MgCd4S5 [R3m]
functional: DFT (PBE)
hole mass (harmonic mean over directions): 0.419 m_e

CsPbBr<sub>2</sub>Cl [P4/mmm], +0.8% biaxial strain in the (100) plane
functional: r2SCAN meta-GGA
hole mass (harmonic mean over directions): 0.196 m_e
energy relative to the unstrained cell: 0.758 meV/atom
mean in-plane stress, positive in tension: 0.451 GPa

Ba<sub>3</sub>ZrSn<sub>2</sub>O<sub>9</sub> [Pmmm], on the lattice of Ba3ZrTi2O9
functional: DFT (PBE)
remark: doubtful
hole mass (harmonic mean over directions): 1.209 m_e

SiO<sub>2</sub> [I4/mcm]
functional: RPBE
hole mass (harmonic mean over directions): 2.763 m_e

YInAlN<sub>3</sub> [P3m1], -3% biaxial strain in the (0001) plane
functional: r2SCAN meta-GGA
remark: doubtful
hole mass (harmonic mean over directions): 0.649 m_e

W2S3Se [P3m1]
functional: DFT (PBE)
hole mass (harmonic mean over directions): 0.667 m_e

Mg<sub>3</sub>STe<sub>2</sub> [I-4m2]
functional: DFT-LDA
hole mass (harmonic mean over directions): 0.441 m_e

SnSrHf<sub>2</sub>O<sub>6</sub> [Amm2]
functional: DFT (PBE)
remark: doubtful
hole mass (harmonic mean over directions): 1.253 m_e

ScLa<sub>2</sub>InO<sub>6</sub> [R3]
functional: DFT-LDA
hole mass (harmonic mean over directions): 1.470 m_e

Pb3ZrHf2O9 [Pmm2]
functional: r2SCAN meta-GGA
remark: doubtful
hole mass (harmonic mean over directions): 0.609 m_e

InSbSe<sub>2</sub>Te [R3m]
functional: PBE+D3(BJ)
remark: doubtful: the gap is so narrow that the bands may be inverted
hole mass (harmonic mean over directions): 0.450 m_e

ordered CuIn<sub>0.5</sub>Al<sub>0.5</sub>O<sub>2</sub> [C2/m]
functional: DFT (PBE)
remark: doubtful
hole mass (harmonic mean over directions): 3.687 m_e